Calculated properties

InGaZnO4 in the amorphous phase, Zn atom (bonded to 5 O; to 4 O without the defect; 2.65 Å from the defect) at interstitial H (charge -1; as a hydroxyl; nearest metals Ga at 2.6 Å, Zn at 2.6 Å, Zn at 2.7 Å, In at 3.0 Å and Ga at 3.2 Å) by HSE06 on r2SCAN geometries (remark: such values missed their lab check; a learned potential made the glass; it may ionize in a larger cell; metals trap two of the electrons, and in HSE06 such forms are almost never as stable as charge +1; includes a lasting rearrangement of the glass) -> quadrupole coupling C_Q of ⁶⁷Zn 29.1 MHz
amorphous Ga-Zn oxide (Ga:Zn = 1:1), Zn atom (bonded to 4 O; 3.12 Å from the defect) at interstitial H (charge -1; as a hydroxyl; nearest metals Ga at 2.5 Å, Ga at 2.5 Å, Zn at 2.5 Å, Zn at 2.6 Å and Zn at 2.8 Å) by LAK on r2SCAN geometries (remark: such values missed their lab check; a learned potential made the glass; metals trap two of the electrons, and in HSE06 such forms are almost never as stable as charge +1) -> quadrupole coupling C_Q of ⁶⁷Zn -13.3 MHz